Computed values

We ran PBEsol on SnInSeS (R3m, No. 160) and found that its elastic constant C13 is 45.21 GPa, its elastic constant C33 is 112.1 GPa, its elastic constant C44 is 11.92 GPa, its Poisson's ratio νH in the Hill approximation is 0.400, its polycrystalline longitudinal sound velocity is 3.346 km/s and its aggregate shear-wave velocity VS is 1.364 km/s. When SrMg4S2O3 (Cm, No. 8) is calculated with PBEsol, the Debye temperature from elastic constants is 362.0 K. When HfTiGe4 (Amm2) is calculated with PBEsol, the cell volume per atom is 16.6 Å^3/atom. We ran r²SCAN on GaAl5PAs5 (P3m1, No. 156) (+1.2% biaxial strain in the (0001) plane) and found that its elastic strain energy is 3.580 meV atom⁻¹ and its mean in-plane stress σ∥ (positive = tensile) is 2.087 GPa. We ran HSE12 on GeSi2 (P-3m1, No. 164) (-1.5% biaxial strain in the (0001) plane) and found that its calculated E_gap is 1.20 eV. We ran HSE06 on RuSn2 (I4/mcm, No. 140) (+2% biaxial strain in the (110) plane) and found that its lowest zone-center optical phonon frequency (negative if imaginary) is 85.57 cm-1. We ran PBEsol on LaZnHfAs3 (P21/m, No. 11) and found that its cell volume per atom is 22.0 Å^3/atom. When TaMoCSe2 (P3m1, No. 156) is calculated with r²SCAN+D3(BJ), the DOS within ~0.2 eV of EF is 0.401 states/eV per atom.